Relaxed structures from a DFT study of Si on Hf's site next to Ta on Hf's site in HfO2 (Pca21)

They can include metastable forms and reference structures, such as a clean host or a free molecule. Learned potentials proposed many of the starting structures, and made any amorphous part.

A periodic cell (Hf46O96SiTa, charge -1), relaxed in DD-r2SCAN (21.2% exact exchange):
144
Lattice="-5.2256 -10.0338 5.043 -5.2256 5.0169 -10.086 5.2256 -5.0169 -10.086" pbc="T T T"
Hf -0.193 -1.132 -17.715
O -1.381 -4.814 -16.382
O -1.386 0.211 -16.362
O -0.694 -2.137 -15.835
Hf -2.417 -6.149 -15.109
Hf 0.175 -3.827 -15.14
Hf -2.438 -1.161 -15.124
O -3.822 -5.201 -13.861
O -1.215 -4.812 -13.862
O -1.216 0.199 -13.855
O -3.812 -0.174 -13.846
O -4.524 -7.876 -13.518
O -1.915 -7.197 -13.329
O -4.535 -2.845 -13.317
O 0.681 -2.846 -13.333
O -1.926 -2.148 -13.306
Hf -2.796 -8.91 -12.669
Hf -5.397 -6.209 -12.619
Hf -0.184 -6.186 -12.597
Hf 2.417 -3.864 -12.603
Hf -2.798 -3.833 -12.595
Hf -0.172 -1.164 -12.613
Hf -2.779 1.19 -12.585
O 3.538 -5.104 -11.506
O -4.024 -10.212 -11.386
O -1.411 -9.839 -11.375
O -4.045 -5.196 -11.349
O 1.074 -5.157 -11.332
O -1.468 -4.84 -11.341
O -4.005 -0.167 -11.328
O -1.38 0.205 -11.344
O -3.358 -7.856 -10.891
O -5.922 -7.177 -10.817
O -0.724 -7.184 -10.786
O 1.944 -2.865 -10.777
O -3.329 -2.844 -10.787
O -5.923 -2.158 -10.784
O -0.707 -2.155 -10.815
O -3.194 2.095 -10.595
Hf -2.439 -11.201 -10.083
Hf -5.069 -8.871 -10.096
Hf 0.174 -8.857 -10.091
Hf -2.476 -6.204 -10.097
Hf -5.071 -3.851 -10.074
Hf 0.126 -3.839 -10.069
Hf -2.443 -1.156 -10.084
Hf 2.749 -6.169 -10.031
Hf -5.052 1.169 -10.025
O -3.827 -10.213 -8.846
O -1.216 -9.836 -8.838
O -3.844 -5.217 -8.827
O 1.311 -5.228 -8.818
O 3.855 -4.882 -8.76
O -6.451 -4.832 -8.798
O -1.253 -4.824 -8.823
O -3.822 -0.225 -8.803
O -6.434 0.154 -8.812
O -1.205 0.176 -8.83
O -4.516 -7.863 -8.285
O 0.693 -7.88 -8.268
O -7.103 -7.196 -8.29
O -1.923 -7.181 -8.281
O 3.331 -7.247 -8.262
O -4.525 -2.877 -8.254
O 0.707 -2.852 -8.281
O -7.131 -2.192 -8.251
O -1.904 -2.171 -8.29
O -1.909 -12.176 -8.232
O -4.546 2.117 -8.197
Hf -0.157 -11.188 -7.571
Hf -2.782 -8.867 -7.56
Hf -5.382 -6.176 -7.561
Hf -0.181 -6.18 -7.559
Hf -2.774 -3.852 -7.561
Hf 2.45 -3.877 -7.582
Hf -0.162 -1.175 -7.564
Hf -2.782 1.166 -7.564
Hf 2.444 -8.876 -7.55
Hf -8.033 -3.888 -7.528
Hf -5.384 -1.187 -7.542
O -8.815 -5.631 -6.456
O -4.009 -10.226 -6.312
O 1.234 -10.22 -6.3
O -1.401 -9.83 -6.305
O -3.981 -5.217 -6.301
O 1.219 -5.208 -6.29
O -1.385 -4.82 -6.293
O -3.998 -0.192 -6.292
O -1.384 0.195 -6.312
O -6.551 -4.79 -6.248
O -3.324 -7.868 -5.755
O -0.703 -7.184 -5.751
O -3.298 -2.849 -5.754
O -0.686 -2.16 -5.773
O 1.916 -7.875 -5.737
O -5.935 -7.143 -5.727
O 1.919 -2.861 -5.717
O -8.535 -2.842 -5.727
O -5.912 -2.143 -5.723
O -3.287 2.154 -5.731
O -0.58 -12.063 -5.638
Si 0.334 -13.425 -5.115
Hf -2.435 -11.216 -5.024
Hf -5.051 -8.871 -5.035
Hf 0.17 -8.867 -5.038
Ta -7.64 -6.186 -5.05
Hf -2.429 -6.185 -5.031
Hf -5.019 -3.836 -5.034
Hf 0.183 -3.819 -5
Hf -2.413 -1.162 -5.018
O -3.82 -10.216 -3.798
O -1.205 -9.833 -3.765
O -8.922 -5.363 -3.811
O -3.809 -5.201 -3.776
O -6.426 -4.875 -3.811
O -1.195 -4.845 -3.772
O -3.835 -0.212 -3.774
O -1.208 0.22 -3.796
O -1.854 -2.207 -3.278
O -1.931 -12.167 -3.194
O -4.513 -7.878 -3.232
O -7.1 -7.21 -3.247
O -1.909 -7.176 -3.221
O -4.526 -2.864 -3.209
O 0.712 -2.838 -3.162
Hf -2.769 -8.868 -2.514
Hf -5.378 -6.198 -2.511
Hf -0.162 -6.175 -2.5
Hf -2.761 -3.833 -2.508
Hf -0.169 -1.102 -2.389
O -4.003 -10.23 -1.274
O -4.01 -5.215 -1.252
O -1.399 -9.843 -1.246
O -1.399 -4.826 -1.243
O -3.307 -7.873 -0.718
O -5.918 -7.162 -0.698
O -3.317 -2.856 -0.717
O -0.639 -2.16 -0.633
Hf -2.45 -11.207 0.012
Hf -5.054 -8.871 0.002
Hf -2.443 -6.199 0.021
O -3.842 -10.182 1.236
O -3.829 -5.207 1.264
O -4.509 -7.845 1.811

A periodic cell (Hf46O96SiTa, charge -2, net moment 1 μB), relaxed in DD-r2SCAN (21.2% exact exchange):
144
Lattice="-5.2256 -10.0338 5.043 -5.2256 5.0169 -10.086 5.2256 -5.0169 -10.086" pbc="T T T"
Hf -0.178 -1.114 -17.721
O -1.388 -4.816 -16.379
O -1.388 0.216 -16.369
O -0.697 -2.138 -15.831
Hf -2.423 -6.163 -15.109
Hf 0.168 -3.829 -15.143
Hf -2.436 -1.15 -15.124
O -3.824 -5.191 -13.867
O -1.222 -4.81 -13.862
O -1.21 0.191 -13.862
O -3.816 -0.154 -13.844
O -4.529 -7.85 -13.526
O -1.924 -7.189 -13.325
O -4.535 -2.843 -13.32
O 0.677 -2.85 -13.329
O -1.931 -2.148 -13.307
Hf -2.808 -8.915 -12.66
Hf -5.401 -6.203 -12.627
Hf -0.187 -6.187 -12.602
Hf 2.41 -3.856 -12.614
Hf -2.798 -3.833 -12.597
Hf -0.176 -1.159 -12.616
Hf -2.799 1.216 -12.563
O 3.524 -5.155 -11.548
O -1.417 -9.835 -11.357
O -4.048 -5.197 -11.353
O -1.379 0.184 -11.357
O -4.029 -10.211 -11.343
O 1.074 -5.156 -11.334
O -1.469 -4.84 -11.341
O -4.017 -0.219 -11.333
O -3.358 -7.85 -10.881
O -5.921 -7.178 -10.834
O -0.722 -7.181 -10.785
O -3.325 -2.857 -10.782
O 1.958 -2.876 -10.774
O -5.93 -2.165 -10.788
O -0.705 -2.161 -10.817
O -3.224 2.009 -10.636
Hf -2.444 -11.198 -10.079
Hf -5.072 -8.862 -10.084
Hf 0.171 -8.856 -10.091
Hf -2.478 -6.202 -10.095
Hf -5.075 -3.853 -10.076
Hf 0.125 -3.842 -10.072
Hf -2.451 -1.155 -10.093
Hf 2.749 -6.18 -10.025
Hf -5.049 1.167 -10.039
O -3.825 -10.213 -8.831
O -1.215 -9.83 -8.834
O -3.843 -5.212 -8.829
O 1.307 -5.231 -8.817
O 3.842 -4.877 -8.769
O -6.46 -4.84 -8.822
O -1.252 -4.82 -8.822
O -3.83 -0.238 -8.803
O -6.438 0.149 -8.807
O -1.211 0.178 -8.838
O -4.504 -7.856 -8.29
O 0.695 -7.874 -8.265
O -7.095 -7.204 -8.315
O -1.917 -7.175 -8.279
O 3.339 -7.249 -8.272
O -4.531 -2.882 -8.252
O 0.705 -2.851 -8.29
O -7.133 -2.2 -8.252
O -1.909 -2.171 -8.295
O -1.919 -12.162 -8.214
O -4.541 2.119 -8.205
Hf -0.154 -11.187 -7.577
Hf -2.779 -8.862 -7.56
Hf 2.45 -8.873 -7.551
Hf -5.394 -6.168 -7.559
Hf -0.179 -6.173 -7.554
Hf 2.446 -3.874 -7.587
Hf -2.775 -3.848 -7.557
Hf -0.167 -1.172 -7.576
Hf -2.791 1.158 -7.559
Hf -8.059 -3.921 -7.537
Hf -5.392 -1.193 -7.541
O -8.856 -5.647 -6.539
O -4.005 -10.231 -6.314
O 1.237 -10.219 -6.304
O -1.395 -9.82 -6.308
O -3.971 -5.225 -6.3
O 1.219 -5.2 -6.287
O -6.527 -4.755 -6.286
O -1.384 -4.816 -6.292
O -4.004 -0.191 -6.291
O -1.383 0.194 -6.311
O -5.903 -7.182 -5.777
O -3.302 -2.847 -5.752
O -0.691 -2.162 -5.792
O -3.301 -7.879 -5.748
O 1.917 -7.868 -5.74
O -0.696 -7.175 -5.747
O -8.548 -2.858 -5.734
O 1.915 -2.855 -5.731
O -5.911 -2.131 -5.707
O -3.288 2.149 -5.717
O -0.578 -12.046 -5.642
Si 0.315 -13.425 -5.116
Hf -2.435 -11.21 -5.034
Hf -5.053 -8.87 -5.048
Hf 0.173 -8.864 -5.045
Hf -7.643 -6.206 -5.02
Hf -2.432 -6.181 -5.033
Hf -5.032 -3.846 -5.038
Hf 0.184 -3.796 -4.985
Hf -2.401 -1.166 -5.002
O -3.821 -10.22 -3.807
O -1.208 -9.828 -3.775
O -3.805 -5.194 -3.776
O -6.41 -4.841 -3.775
O -1.197 -4.836 -3.772
O -3.841 -0.21 -3.777
O -1.221 0.244 -3.792
O -8.985 -5.323 -3.731
O -1.846 -2.194 -3.274
O -1.937 -12.163 -3.202
O -4.513 -7.871 -3.245
O -7.087 -7.22 -3.171
O -1.911 -7.173 -3.225
O -4.518 -2.852 -3.207
O 0.71 -2.796 -3.157
Hf -2.778 -8.865 -2.527
Hf -5.382 -6.192 -2.499
Hf -0.168 -6.176 -2.506
Hf -2.756 -3.821 -2.511
Ta -0.15 -1.042 -2.343
O -4.007 -10.225 -1.3
O -1.403 -9.839 -1.261
O -4.011 -5.207 -1.249
O -1.403 -4.828 -1.243
O -3.312 -7.869 -0.735
O -5.911 -7.146 -0.668
O -3.316 -2.857 -0.712
O -0.632 -2.151 -0.633
Hf -2.452 -11.203 -0.005
Hf -5.059 -8.874 -0.004
Hf -2.445 -6.206 0.027
O -3.847 -10.184 1.186
O -3.828 -5.198 1.263
O -4.507 -7.829 1.786

A periodic cell (Hf46O96SiTa, charge +1), relaxed in r2SCAN:
144
Lattice="-5.2462 -10.0603 5.0588 -5.2462 5.0301 -10.1176 5.2462 -5.0301 -10.1176" pbc="T T T"
Hf -0.163 -1.107 -17.798
O -1.392 0.206 -16.48
O -1.385 -4.803 -16.441
O -0.706 -2.152 -15.937
Si -4.721 -8.42 -15.308
Hf 0.174 -3.815 -15.19
Hf -2.444 -1.165 -15.201
Hf -2.395 -6.098 -15.146
O -3.823 -5.223 -13.888
O -1.202 -4.809 -13.898
O -3.841 -0.19 -13.917
O -1.224 0.199 -13.93
O -4.562 -7.955 -13.69
O -1.92 -7.213 -13.391
O -4.553 -2.854 -13.367
O 0.688 -2.833 -13.376
O -1.93 -2.155 -13.378
Hf -2.769 -8.93 -12.666
Hf 2.415 -3.836 -12.652
Hf -0.189 -1.15 -12.654
Hf -2.826 1.192 -12.664
Hf -5.402 -6.237 -12.647
Hf -0.187 -6.202 -12.634
Hf -2.809 -3.825 -12.628
O 3.514 -5.109 -11.492
O -4.045 -10.238 -11.377
O -1.421 -9.876 -11.373
O -4.067 -5.201 -11.375
O -1.469 -4.848 -11.371
O -4.038 -0.149 -11.369
O -1.433 0.218 -11.38
O 1.095 -5.218 -11.33
O -3.403 -7.834 -10.977
O -5.96 -7.21 -10.86
O -0.724 -2.167 -10.861
O -3.408 2.307 -10.914
O -0.743 -7.22 -10.839
O 1.915 -2.879 -10.823
O -3.347 -2.838 -10.835
O -5.952 -2.154 -10.829
Hf -2.46 -11.233 -10.108
Hf -5.085 -8.89 -10.12
Hf 0.15 -8.868 -10.097
Hf -2.494 -6.208 -10.122
Ta 2.757 -6.166 -10.096
Hf -5.094 -3.854 -10.107
Hf 0.111 -3.846 -10.109
Hf -2.457 -1.162 -10.117
Hf -5.09 1.188 -10.091
O 1.4 -5.284 -8.883
O 3.946 -4.883 -8.943
O -3.832 -0.183 -8.85
O -3.832 -10.235 -8.849
O -1.208 -9.863 -8.846
O -3.849 -5.219 -8.84
O -1.229 -4.851 -8.842
O -6.472 -4.824 -8.832
O -6.46 0.191 -8.844
O -1.2 0.169 -8.842
O 3.306 -7.202 -8.364
O -1.913 -12.218 -8.29
O -4.527 -7.879 -8.319
O 0.689 -7.902 -8.284
O -7.146 -7.216 -8.326
O -1.934 -7.226 -8.327
O -4.54 -2.853 -8.296
O 0.711 -2.887 -8.311
O -7.16 -2.166 -8.304
O -1.911 -2.185 -8.316
O -4.528 2.171 -8.299
Hf -0.149 -11.228 -7.615
Hf -2.792 -8.903 -7.56
Hf 2.451 -8.872 -7.585
Hf -5.437 -6.214 -7.573
Hf -0.2 -6.217 -7.577
Hf -2.804 -3.855 -7.573
Hf 2.472 -3.891 -7.629
Hf -8.049 -3.831 -7.588
Hf -5.404 -1.17 -7.585
Hf -0.163 -1.195 -7.573
Hf -2.789 1.15 -7.564
O -4.047 -10.265 -6.311
O 1.214 -10.251 -6.311
O -1.408 -9.977 -6.302
O -4.082 -5.205 -6.303
O 1.213 -5.23 -6.344
O -6.786 -4.881 -6.291
O -1.431 -4.862 -6.311
O -4.027 -0.189 -6.314
O -1.399 0.188 -6.307
O -9.677 -4.758 -6.171
O -0.625 -12.439 -5.8
O -3.32 -7.906 -5.77
O 1.923 -7.898 -5.766
O -5.936 -7.218 -5.762
O -0.725 -7.237 -5.794
O -3.325 -2.857 -5.753
O 1.925 -2.875 -5.775
O -8.541 -2.742 -5.781
O -5.953 -2.166 -5.782
O -0.712 -2.183 -5.794
O -3.308 2.166 -5.762
Hf 0.174 -3.847 -5.052
Hf -2.457 -11.287 -5.022
Hf -5.073 -8.903 -5.046
Hf 0.17 -8.891 -5.048
Hf -7.667 -6.249 -4.952
Hf -2.464 -6.212 -5.043
Hf -5.078 -3.832 -5.031
Hf -2.442 -1.169 -5.03
O -3.81 -10.28 -3.782
O -1.18 -9.907 -3.781
O -3.812 -5.22 -3.772
O -6.404 -4.856 -3.761
O -1.213 -4.846 -3.785
O -3.841 -0.189 -3.776
O -1.195 0.216 -3.77
O -8.997 -5.303 -3.727
O -1.886 -2.181 -3.26
O -1.906 -12.237 -3.226
O -4.517 -7.904 -3.242
O -7.101 -7.249 -3.228
O -1.905 -7.213 -3.248
O -4.528 -2.853 -3.226
O 0.678 -2.84 -3.241
Hf -2.774 -8.898 -2.519
Hf -5.367 -6.217 -2.494
Hf -0.164 -6.194 -2.52
Hf -2.767 -3.848 -2.539
Hf -0.206 -1.129 -2.43
O -1.404 -9.889 -1.263
O -4.028 -10.262 -1.224
O -4.026 -5.165 -1.243
O -1.416 -4.812 -1.249
O -3.318 -7.882 -0.734
O -5.933 -7.192 -0.694
O -3.314 -2.763 -0.676
O -0.748 -2.14 -0.625
Hf -2.463 -11.25 0.011
Hf -5.074 -8.886 0.016
Hf -2.454 -6.199 0.008
O -3.834 -5.209 1.275
O -3.83 -10.279 1.378
O -4.505 -7.844 1.757

A periodic cell (Hf46O96SiTa, charge -1), relaxed in r2SCAN:
144
Lattice="-5.2462 -10.0603 5.0588 -5.2462 5.0301 -10.1176 5.2462 -5.0301 -10.1176" pbc="T T T"
Hf -0.196 -1.133 -17.773
O -1.391 -4.825 -16.432
O -1.395 0.214 -16.414
O -0.695 -2.143 -15.885
Hf -2.426 -6.167 -15.159
Hf 0.175 -3.837 -15.189
Hf -2.447 -1.165 -15.175
O -3.833 -5.216 -13.902
O -1.216 -4.825 -13.904
O -3.822 -0.178 -13.888
O -1.217 0.201 -13.898
O -4.543 -7.891 -13.547
O -1.924 -7.216 -13.368
O -4.555 -2.853 -13.357
O 0.682 -2.854 -13.373
O -1.935 -2.155 -13.349
Hf -2.804 -8.933 -12.707
Hf -5.421 -6.222 -12.657
Hf -0.173 -1.167 -12.656
Hf -0.184 -6.203 -12.639
Hf 2.428 -3.873 -12.646
Hf -2.809 -3.843 -12.637
Hf -2.791 1.192 -12.627
O 3.564 -5.102 -11.535
O -4.042 -10.242 -11.423
O -1.419 -9.863 -11.407
O -4.063 -5.211 -11.381
O 1.081 -5.176 -11.365
O -1.475 -4.851 -11.374
O -4.026 -0.169 -11.362
O -1.39 0.207 -11.379
O -3.365 -7.879 -10.919
O -5.942 -7.196 -10.848
O -0.724 -7.204 -10.819
O -3.339 -2.851 -10.82
O 1.951 -2.873 -10.811
O -5.944 -2.164 -10.817
O -0.709 -2.161 -10.849
O -3.21 2.102 -10.633
Hf -2.447 -11.231 -10.118
Hf -5.086 -8.895 -10.13
Hf 0.176 -8.881 -10.124
Hf -2.484 -6.221 -10.13
Hf 2.76 -6.183 -10.068
Hf -5.09 -3.861 -10.107
Hf 0.127 -3.849 -10.103
Hf -2.452 -1.159 -10.117
Hf -5.072 1.174 -10.061
O -3.839 -10.243 -8.874
O -1.217 -9.86 -8.863
O -3.855 -5.232 -8.853
O -1.205 0.179 -8.857
O 1.32 -5.245 -8.844
O 3.877 -4.888 -8.794
O -6.472 -4.842 -8.823
O -1.253 -4.834 -8.849
O -3.833 -0.226 -8.828
O -6.455 0.158 -8.838
O -1.919 -12.209 -8.26
O -4.536 -7.885 -8.31
O 0.693 -7.901 -8.292
O 3.341 -7.263 -8.286
O -7.136 -7.214 -8.315
O -1.932 -7.2 -8.305
O -4.545 -2.884 -8.28
O 0.708 -2.859 -8.308
O -7.162 -2.196 -8.275
O -1.915 -2.177 -8.314
O -4.563 2.129 -8.227
Hf -0.16 -11.221 -7.596
Hf -2.793 -8.892 -7.587
Hf 2.453 -8.899 -7.576
Hf -5.405 -6.193 -7.585
Hf -0.182 -6.197 -7.586
Hf -8.065 -3.898 -7.555
Hf -2.786 -3.863 -7.587
Hf 2.458 -3.888 -7.61
Hf -5.406 -1.19 -7.568
Hf -0.163 -1.178 -7.591
Hf -2.795 1.17 -7.589
O -8.866 -5.634 -6.472
O -4.029 -10.256 -6.331
O 1.235 -10.252 -6.316
O -1.41 -9.857 -6.322
O -3.999 -5.233 -6.319
O 1.221 -5.224 -6.309
O -6.579 -4.799 -6.268
O -1.394 -4.831 -6.311
O -4.019 -0.194 -6.309
O -1.394 0.197 -6.33
O -3.333 -7.89 -5.771
O 1.925 -7.896 -5.754
O -0.702 -7.204 -5.768
O -3.309 -2.856 -5.772
O -0.686 -2.166 -5.79
O -0.588 -12.11 -5.661
O -5.954 -7.165 -5.746
O -8.568 -2.858 -5.738
O 1.93 -2.868 -5.736
O -5.933 -2.149 -5.741
O -3.3 2.16 -5.748
Si 0.337 -13.468 -5.114
Hf -5.07 -8.895 -5.055
Hf 0.172 -8.891 -5.056
Ta -7.671 -6.199 -5.067
Hf -5.038 -3.847 -5.052
Hf -2.445 -11.247 -5.043
Hf -2.438 -6.202 -5.05
Hf 0.185 -3.83 -5.02
Hf -2.423 -1.165 -5.036
O -3.831 -10.245 -3.809
O -1.205 -9.857 -3.774
O -8.965 -5.36 -3.832
O -3.819 -5.217 -3.786
O -6.447 -4.883 -3.818
O -1.195 -4.855 -3.783
O -3.845 -0.215 -3.784
O -1.208 0.221 -3.807
O -7.133 -7.227 -3.251
O -1.867 -2.211 -3.286
O -1.939 -12.201 -3.204
O -4.532 -7.899 -3.242
O -1.918 -7.196 -3.229
O -4.546 -2.871 -3.219
O 0.712 -2.845 -3.174
Hf -2.782 -8.891 -2.524
Hf -5.4 -6.215 -2.521
Hf -0.163 -6.192 -2.511
Hf -2.773 -3.844 -2.518
Hf -0.169 -1.105 -2.403
O -4.024 -10.258 -1.278
O -4.03 -5.231 -1.254
O -1.41 -9.866 -1.247
O -1.409 -4.837 -1.246
O -3.318 -7.894 -0.718
O -5.939 -7.182 -0.699
O -3.327 -2.863 -0.718
O -0.642 -2.164 -0.637
Hf -2.459 -11.237 0.01
Hf -5.074 -8.896 -0.002
Hf -2.452 -6.215 0.018
O -3.853 -10.212 1.239
O -3.84 -5.225 1.27
O -4.532 -7.871 1.823

A periodic cell (Hf46O96SiTa, charge -2, net moment 1 μB), relaxed in r2SCAN:
144
Lattice="-5.2462 -10.0603 5.0588 -5.2462 5.0301 -10.1176 5.2462 -5.0301 -10.1176" pbc="T T T"
Hf -0.181 -1.114 -17.786
O -1.401 -4.827 -16.427
O -1.397 0.217 -16.427
O -0.701 -2.144 -15.883
Hf -2.433 -6.183 -15.158
Hf 0.167 -3.838 -15.193
Hf -2.447 -1.151 -15.174
O -3.835 -5.208 -13.907
O -1.224 -4.824 -13.904
O -3.826 -0.149 -13.882
O -1.211 0.192 -13.91
O -4.556 -7.878 -13.575
O -1.936 -7.211 -13.366
O 0.675 -2.857 -13.37
O -4.556 -2.848 -13.361
O -1.942 -2.155 -13.351
Hf -2.818 -8.941 -12.704
Hf -5.422 -6.223 -12.669
Hf 2.416 -3.861 -12.657
Hf -0.18 -1.16 -12.661
Hf -0.189 -6.203 -12.644
Hf -2.812 -3.843 -12.638
Hf -2.815 1.227 -12.6
O 3.527 -5.16 -11.576
O -4.049 -10.241 -11.386
O -1.427 -9.857 -11.391
O -4.07 -5.213 -11.386
O 1.069 -5.173 -11.365
O -1.483 -4.852 -11.373
O -4.038 -0.221 -11.364
O -1.387 0.186 -11.394
O -3.37 -7.871 -10.92
O -5.943 -7.2 -10.872
O -0.71 -2.167 -10.853
O -0.724 -7.2 -10.818
O -3.338 -2.862 -10.815
O 1.959 -2.884 -10.809
O -5.953 -2.17 -10.819
O -3.23 2.007 -10.657
Hf -2.453 -11.228 -10.117
Hf -5.091 -8.886 -10.12
Hf 0.173 -8.879 -10.124
Hf -2.488 -6.22 -10.129
Hf 2.751 -6.194 -10.056
Hf -5.096 -3.863 -10.109
Hf 0.12 -3.849 -10.105
Hf -2.463 -1.155 -10.127
Hf -5.068 1.174 -10.07
O -3.836 -10.241 -8.862
O -1.215 -9.853 -8.86
O -3.854 -5.227 -8.855
O -1.212 0.182 -8.864
O 1.317 -5.244 -8.84
O -6.483 -4.852 -8.85
O 3.868 -4.875 -8.813
O -1.254 -4.831 -8.847
O -3.844 -0.241 -8.826
O -6.459 0.153 -8.83
O -4.521 -7.877 -8.318
O 0.697 -7.891 -8.29
O 3.348 -7.263 -8.295
O -7.121 -7.225 -8.345
O -1.926 -7.195 -8.304
O -4.551 -2.891 -8.275
O 0.704 -2.856 -8.315
O -7.164 -2.207 -8.273
O -1.919 -2.177 -8.32
O -1.93 -12.194 -8.246
O -4.56 2.128 -8.227
Hf -0.157 -11.219 -7.607
Hf -2.79 -8.887 -7.587
Hf 2.458 -8.895 -7.575
Hf -5.414 -6.183 -7.587
Hf -0.181 -6.187 -7.578
Hf -8.102 -3.937 -7.559
Hf -2.786 -3.858 -7.582
Hf 2.454 -3.882 -7.614
Hf -5.417 -1.198 -7.566
Hf -0.169 -1.175 -7.601
Hf -2.806 1.159 -7.582
O -8.865 -5.688 -6.557
O -4.024 -10.263 -6.336
O 1.235 -10.256 -6.319
O -1.403 -9.853 -6.325
O -3.985 -5.243 -6.318
O 1.219 -5.213 -6.301
O -6.546 -4.764 -6.304
O -1.392 -4.825 -6.308
O -4.027 -0.193 -6.307
O -1.395 0.197 -6.325
O -3.309 -7.903 -5.766
O 1.924 -7.89 -5.757
O -5.919 -7.206 -5.797
O -0.697 -7.197 -5.766
O -3.312 -2.852 -5.768
O -0.69 -2.165 -5.807
O -0.596 -12.118 -5.68
O -8.584 -2.881 -5.747
O 1.925 -2.861 -5.749
O -5.935 -2.138 -5.721
O -3.302 2.156 -5.733
Si 0.321 -13.481 -5.136
Hf -2.445 -11.244 -5.054
Hf -5.07 -8.898 -5.069
Hf 0.174 -8.888 -5.062
Hf -2.44 -6.198 -5.051
Hf -5.047 -3.857 -5.057
Hf -7.656 -6.227 -5.032
Hf 0.187 -3.8 -4.996
Hf -2.408 -1.17 -5.013
O -3.831 -10.25 -3.82
O -1.206 -9.858 -3.787
O -9.023 -5.329 -3.761
O -3.813 -5.208 -3.786
O -6.428 -4.853 -3.783
O -1.196 -4.846 -3.78
O -3.852 -0.21 -3.785
O -1.217 0.251 -3.795
O -4.532 -7.892 -3.258
O -1.853 -2.193 -3.276
O -1.946 -12.197 -3.215
O -7.118 -7.237 -3.171
O -1.919 -7.194 -3.236
O -4.537 -2.858 -3.215
O 0.709 -2.787 -3.158
Hf -2.789 -8.889 -2.539
Hf -5.399 -6.21 -2.506
Hf -0.17 -6.19 -2.513
Hf -2.764 -3.827 -2.522
Ta -0.138 -1.015 -2.328
O -4.027 -10.253 -1.304
O -1.413 -9.863 -1.265
O -4.03 -5.222 -1.249
O -1.413 -4.835 -1.242
O -3.322 -7.888 -0.742
O -5.933 -7.165 -0.671
O -3.325 -2.863 -0.713
O -0.622 -2.139 -0.627
Hf -2.46 -11.231 -0.007
Hf -5.078 -8.897 -0.009
Hf -2.455 -6.224 0.029
O -3.863 -10.218 1.189
O -3.838 -5.207 1.27
O -4.521 -7.84 1.777
